First-principles data

Calculations on a gain peak (mostly the O-H stretch of weakly hydrogen-bonded OH bonded to two Hf) in the infrared difference spectrum (after less before, reacting groups only, field normal to the surface, 20 cm-1 line width) of the step O-H* + HfI4 → O-HfI3* + HI on hydroxylated m-HfO2(-111) with 2.3 terminal and 2.3 bridging OH groups per nm² (1.3 nm² surface cell) with r2SCAN+rVV10 (remark: such values missed their lab check in r2SCAN+rVV10; the product may have lower forms) yield a harmonic vibrational frequency of 3609 cm⁻¹.